Calculated properties

an O vacancy near the interface of SiO2 on the polar faces of Al0.25Ga0.75N, 2.6 Å into the amorphous SiO2 from interface 1, the metal face, (0001), of Al0.25Ga0.75N against SiO2, at a site bonded to 2 Si / DFT (r2SCAN) (remark: one site in one model; a metastable level in HSE06; the same calculation in HSE06 missed its lab check) / +2/+1 CTL relative to the Al0.25Ga0.75N VBM: 1.21 eV / +1/0 CTL relative to the Al0.25Ga0.75N VBM: 0.41 eV
O on N's site with added H near the interface of Al2O3 on Al0.25Ga0.75N(0001), Ga-face Al0.25Ga0.75N(0001)/Al2O3, interface no. 1, 3.6 Å on the Al0.25Ga0.75N side / hybrid DFT (HSE06) (remark: one site in one model; this method missed its lab check) / +2/0 CTL relative to the Al0.25Ga0.75N VBM: 2.27 eV
an N dangling bond (backed by two Si) near the interface of Si3N4 on the polar faces of Al0.25Ga0.75N, 4.6 Å into the amorphous Si3N4 from interface 2, the N face, (000-1), of Al0.25Ga0.75N against Si3N4 / TASK (remark: one site in one model; the same calculation in HSE06 missed its lab check) / 0/-1 CTL relative to the Al0.25Ga0.75N VBM: 1.09 eV